DFT results

InAlP2 [P-4m2], B on P's site by DFT (r2SCAN) => Bader charge on B for defect charge state q = -1 -1.77 e, Bader charge on B for defect charge state q = -2 -1.89 e
cristobalite-like germanium diselenide [I4̄2d], B dopant on a Se site (BSe) by r2SCAN+rVV10 => Bader charge on B for defect charge state q = -2 0.34 e